Calculated properties

| Formula | Space group | System | Theory | Mean outward shift of the defect site's first shell of neighbours [Å] | Largest shift of a host atom [Å] |
|---|---|---|---|---|---|
| B1 CsF | - | neutral V_{Cs} center, 32-atom supercell | DFT (r2SCAN) | 0.176 | 0.178 |
| ordered In₀.₅Ga₀.₅S | P-6m2, #187 | neutral V_{In} center, 32-atom supercell | PBE+D3(BJ) | -0.780 | 1.344 |
| ordered In₀.₂₅Ga₀.₂₅Al₀.₅N | Pm, #6 | neutral V_{N} center (next to 3 Al and 1 Ga), 32-atom supercell | DFT (r2SCAN) | 0.072 | 0.135 |
| ZrTiNbN3 | Imm2 | neutral Nb vacancy, 30-atom cell | DFT (r2SCAN) | 0.087 | 0.159 |